DFT results

HSE06 hybrid DFT gives interstitial O near the interface of SiO2 on 4H-SiC(11-20) (0.8 Å into the amorphous SiO2 from interface 1, bonded to 2 Si at charge 0, bonded to 2 Si at charge -2, Fermi level at the VBM of 4H-SiC, against O2 molecules) (remark: one site in one model; includes a wider rearrangement of the stack; the defect moves or rebonds away from this site; not converged with the cell's size; its depth differs with its charge; not checked against measurements) an E_form(q = -2) of 3.39 eV. RPBE//rev-vdW-DF2 predicts that MoCpN adsorbed on Mo(110) precovered with 10.7 O per nm² (simulation cell of 1.12 nm² in the surface plane) (remark: the same calculation in rev-vdW-DF2 missed its lab check on clean surfaces; the layer has a lower arrangement that the search missed) has a formation energy referenced to solid Mo and gas-phase CH₄, NH₃ and H₂ of 5.84 eV. r2SCAN meta-GGA gives a vacant oxygen site near the boundary between amorphous Al₂O₃ and the (2̄01) face of β-phase Ga₂O₃ (3.7 Å into the amorphous Al2O3 from interface 1, at a site bonded to 3 Al, Fermi level at the VBM of β-Ga2O3, against O2 molecules) (remark: one site in one model; not checked against measurements) an E_form(q = +1) of 3.74 eV and an E_form(q = 0) of 7.02 eV. r2SCAN meta-GGA predicts that O interstitial near the Al₂O₃–Si(001) interface (0.6 Å into the Si from interface 2, the lower (001) face of Si against Al2O3, bonded to 2 Si at charge 0, bonded to 2 Al at charge -2, Fermi level at the VBM of Si, against O2 molecules) (remark: one site in one model; its depth differs with its charge; not checked against measurements) has an E_form(q = -1) of -2.02 eV.